First-principles data

Formula & Space group & Functional & Result \\
\hline
Rb3Y2NpTe6 & C2/m & r²SCAN+rVV10 & electrons per atom (filled shells, Rb 4p) 6.0; band centre from the valence band top (filled shells, Rb 4p) -11.66 eV; electrons per atom (filled shells, Y 4d) 1.8; electrons per atom (filled shells, Np 6d) 1.9; electrons per atom (filled shells, Np 5f) 4.2; band centre from the valence band top (filled shells, Np 5f) -0.55 eV \\
monoclinic Pb2ScUS6 & No. 14 & r²SCAN & electrons per atom (filled shells, Pb 6s) 2.0; band centre from the valence band top (filled shells, Pb 6s) -6.56 eV; electrons per atom (filled shells, Pb 6p) 1.4; electrons per atom (filled shells, Sc 3d) 1.6; electrons per atom (filled shells, U 6d) 2.6; electrons per atom (filled shells, U 5f) 2.8 \\
tetragonal Y2RhGe2 & No. 127 & r²SCAN & electrons per atom (filled shells, Ge 4p) 2.9; band centre from the Fermi level (filled shells, Ge 4p) -2.91 eV \\
Ca2FeAl2Si3O12(OH) & P21/m & r²SCAN+U & electrons per atom (filled shells, Si 3p) 0.9; band centre from the valence band top (filled shells, Si 3p) -4.65 eV; electrons per atom (filled shells, O 2p) 5.2; band centre from the valence band top (filled shells, O 2p) -3.01 eV \\
Y2Ir2In & C2/c & r²SCAN & electrons per atom (filled shells, Y 4d) 2.0; band centre from the Fermi level (filled shells, Y 4d) -2.70 eV; electrons per atom (filled shells, Ir 5d) 8.1; band centre from the Fermi level (filled shells, Ir 5d) -2.82 eV; electrons per atom (filled shells, In 5s) 1.2; band centre from the Fermi level (filled shells, In 5s) -6.40 eV \\
orthorhombic Ni2GeSe3 & No. 44 & r²SCAN & electrons per atom (filled shells, Ni 3d) 8.8; band centre from the Fermi level (filled shells, Ni 3d) -1.69 eV; electrons per atom (filled shells, Ge 4s) 1.6; band centre from the Fermi level (filled shells, Ge 4s) -8.77 eV; electrons per atom (filled shells, Ge 4p) 2.2; electrons per atom (filled shells, Se 4p) 4.5 \\
hexagonal RhPtZn4Ge2 & No. 187 & r²SCAN & electrons per atom (filled shells, Ge 4s) 1.6; band centre from the Fermi level (filled shells, Ge 4s) -9.49 eV; electrons per atom (filled shells, Ge 4p) 3.3; band centre from the Fermi level (filled shells, Ge 4p) -4.25 eV \\
trigonal CoGeRuO6 & No. 163 & r²SCAN+U & electrons per atom (filled shells, Ru 4d) 5.5; band centre from the Fermi level (filled shells, Ru 4d) -4.52 eV; electrons per atom (filled shells, O 2p) 4.9; band centre from the Fermi level (filled shells, O 2p) -3.50 eV \\
triclinic La2Y3Co & No. 2 & r²SCAN & electrons per atom (filled shells, Co 3d) 7.9; band centre from the Fermi level (filled shells, Co 3d) -1.68 eV \\
triclinic C11H12Cl2N6O & No. 2 & r²SCAN+rVV10 & electrons per atom (filled shells, C 2p) 2.5; band centre from the valence band top (filled shells, C 2p) -5.17 eV; electrons per atom (filled shells, H 1s) 0.6; band centre from the valence band top (filled shells, H 1s) -6.33 eV; electrons per atom (filled shells, O 2p) 4.7; band centre from the valence band top (filled shells, O 2p) -2.96 eV \\
double perovskite La2ZnPtO6 & - & r²SCAN & electrons per atom (filled shells, Pt 5d) 7.6; band centre from the valence band top (filled shells, Pt 5d) -3.63 eV; electrons per atom (filled shells, O 2p) 4.9; band centre from the valence band top (filled shells, O 2p) -2.99 eV \\
monoclinic HfTi2Ni2Pd2As4 & No. 6 & r²SCAN & electrons per atom (filled shells, Pd 4d) 9.2; band centre from the Fermi level (filled shells, Pd 4d) -3.83 eV; electrons per atom (filled shells, As 4s) 1.6; band centre from the Fermi level (filled shells, As 4s) -12.20 eV; electrons per atom (filled shells, As 4p) 3.8; band centre from the Fermi level (filled shells, As 4p) -4.34 eV \\
Sn3(P2O7)2 & P-1 & r²SCAN+rVV10 & electrons per atom (filled shells, O 2p) 5.0; band centre from the valence band top (filled shells, O 2p) -4.03 eV \\
monoclinic C5H7N3O2S & No. 14 & r²SCAN+rVV10 & electrons per atom (filled shells, N 2p) 2.8; band centre from the valence band top (filled shells, N 2p) -5.73 eV; electrons per atom (filled shells, S 3p) 3.9; band centre from the valence band top (filled shells, S 3p) -3.24 eV \\
orthorhombic Ta2NbSi6 & No. 21 & r²SCAN & electrons per atom (filled shells, Ta 5d) 4.4; band centre from the Fermi level (filled shells, Ta 5d) -3.10 eV; electrons per atom (filled shells, Nb 4d) 4.6; band centre from the Fermi level (filled shells, Nb 4d) -3.03 eV; electrons per atom (filled shells, Si 3p) 2.7; band centre from the Fermi level (filled shells, Si 3p) -4.49 eV \\
orthorhombic LaF3 & No. 59 & r²SCAN & electrons per atom (filled shells, La 5d) 0.9; band centre from the valence band top (filled shells, La 5d) -2.36 eV; electrons per atom (filled shells, La 4f) 0.2; band centre from the valence band top (filled shells, La 4f) -1.57 eV; electrons per atom (filled shells, F 2p) 5.5; band centre from the valence band top (filled shells, F 2p) -1.49 eV \\
cubic Rb2KYF6 & - & r²SCAN & electrons per atom (filled shells, Rb 4p) 6.0; band centre from the valence band top (filled shells, Rb 4p) -7.41 eV; electrons per atom (filled shells, K 3p) 6.0; band centre from the valence band top (filled shells, K 3p) -8.44 eV; electrons per atom (filled shells, Y 4d) 1.1; band centre from the valence band top (filled shells, Y 4d) -1.19 eV \\
hexagonal NdPO4 & - & r²SCAN & electrons per atom (filled shells, Nd 5d) 1.1; band centre from the valence band top (filled shells, Nd 5d) -3.02 eV; electrons per atom (filled shells, P 3p) 1.0; band centre from the valence band top (filled shells, P 3p) -4.71 eV; electrons per atom (filled shells, O 2p) 5.0; band centre from the valence band top (filled shells, O 2p) -2.39 eV \\
PmHoO2Te & P21/m & r²SCAN & electrons per atom (filled shells, Pm 5d) 1.4; band centre from the valence band top (filled shells, Pm 5d) -3.85 eV; electrons per atom (filled shells, Ho 5d) 1.4; band centre from the valence band top (filled shells, Ho 5d) -3.89 eV; electrons per atom (filled shells, O 2p) 4.9; band centre from the valence band top (filled shells, O 2p) -3.94 eV \\
monoclinic K4Ba2SnP4 & No. 9 & r²SCAN+rVV10 & electrons per atom (filled shells, K 3p) 6.0; band centre from the valence band top (filled shells, K 3p) -14.27 eV; electrons per atom (filled shells, Ba 5p) 6.0; band centre from the valence band top (filled shells, Ba 5p) -12.99 eV; electrons per atom (filled shells, Sn 5s) 1.3; band centre from the valence band top (filled shells, Sn 5s) -7.57 eV \\
rhombohedral La2Co3Ni & No. 166 & r²SCAN & electrons per atom (filled shells, Ni 3d) 8.9; band centre from the Fermi level (filled shells, Ni 3d) -2.00 eV \\
tetragonal MnPd6Al & No. 123 & r²SCAN & electrons per atom (filled shells, Mn 3d) 5.4; band centre from the Fermi level (filled shells, Mn 3d) -2.90 eV; electrons per atom (filled shells, Pd 4d) 9.3; band centre from the Fermi level (filled shells, Pd 4d) -2.78 eV; electrons per atom (filled shells, Al 3p) 1.9; band centre from the Fermi level (filled shells, Al 3p) -3.92 eV \\
orthorhombic C10H5N3O2 & No. 33 & r²SCAN+rVV10 & electrons per atom (filled shells, C 2p) 2.7; band centre from the valence band top (filled shells, C 2p) -4.49 eV; electrons per atom (filled shells, H 1s) 0.7; band centre from the valence band top (filled shells, H 1s) -5.34 eV; electrons per atom (filled shells, O 2p) 4.4; band centre from the valence band top (filled shells, O 2p) -2.99 eV \\
Ba2Pt5Ge4 & Cmce & r²SCAN & electrons per atom (filled shells, Ba 5p) 6.0; band centre from the Fermi level (filled shells, Ba 5p) -13.87 eV; electrons per atom (filled shells, Pt 5d) 9.1; band centre from the Fermi level (filled shells, Pt 5d) -3.62 eV; electrons per atom (filled shells, Ge 4s) 1.5; band centre from the Fermi level (filled shells, Ge 4s) -9.20 eV \\